Within DFT (PBEsol), orthorhombic Ag$_{3}$ClI$_{2}$ in Imm2, no. 44 is found to have a computed minimum direct band gap of 1.056 eV.
SrCaN4 in C2 (at 4 GPa) was studied in DFT (PBEsol), where its volume equals 13 Å3/atom.
PdCu2Si in Amm2 was studied in DFT (PBEsol), where its volume equals 13 Å3/atom.
Heusler-type Mn$_{3}$Si (ε_[111] = +1%, uniaxial) was studied in PBEsol+DMFT, where its computed energy band gap equals 0.0 eV. Experiment gives unstrained Mn3Si (Fm-3m) a band gap of 0 eV (metallic, no gap).
SrNiSb2O6 in R3 (on the lattice of SrPdSb2O6) was studied in DFT (PBEsol), where its electron band mass equals 1.97 mₑ.
Within SevenNet-0 (machine-learned potential), orthorhombic Ni$_{7}$CoB$_{4}$ in Amm2, no. 38 is found to have a volume of 9 Å3/atom.
In3NAs2 in P3m1 was studied in LAK, where its mean density of states in a window of roughly ±0.4 eV centred on E$_{F}$ equals 0.095 states/eV per atom.
trigonal ZrLiCsF$_{6}$ in P312, no. 149 was studied in DFT (PBEsol), where its directional harmonic mean hole mass ⟨1/m$_{h}$*⟩⁻¹ equals 2.389 mₑ.